DFT results

According to hybrid DFT (HSE06), olivine-type Mg2SiSe4 has a calculated least direct gap of 3.07 eV.

According to hybrid DFT (HSE06), tetragonal Zn4BeS5 (I-4, #82) has a calculated least direct gap of 3.88 eV.

At the hybrid DFT (HSE06) level, hexagonal Sr3(BO3)P (P6_3/mmc, #194) shows a calculated least direct gap of 3.16 eV.

According to hybrid DFT (HSE06), Li5InCl8 (Cmmm) has a calculated least direct gap of 5.38 eV.

At the hybrid DFT (HSE06) level, Ag2F5 (P-1) shows a calculated least direct gap of 1.95 eV, a density of 4.69 g/cm³ and an energy above competing phases of -1 meV/atom.

At the r²SCAN+U level, orthorhombic SrCr10O15 (Cmce, #64) shows a calculated least direct gap of 0.30 eV.

According to hybrid DFT (HSE06), orthorhombic CClF3 (Cmc2_1, #36) has a calculated least direct gap of 8.31 eV.

According to hybrid DFT (HSE06), orthorhombic AgZn3GaS5 (C222_1, #20) has a calculated least direct gap of 2.78 eV.

At the hybrid DFT (HSE06) level, triclinic Cs4Pd(PO4)2 (P-1, #2) shows a calculated least direct gap of 4.09 eV, a density of 4.19 g/cm³ and an energy above competing phases of -29 meV/atom.

According to hybrid DFT (HSE06), LaMoN3 (C2/c) has a calculated least direct gap of 3.22 eV, a density of 5.65 g/cm³ and an energy above competing phases of 15 meV/atom.

At the DFT (r2SCAN) level, Hf3SnO8 (P2) shows a calculated least direct gap of 4.53 eV.

At the hybrid DFT (HSE06) level, cubic K3GaF6 (Fm-3m, #225) shows a calculated least direct gap of 8.30 eV.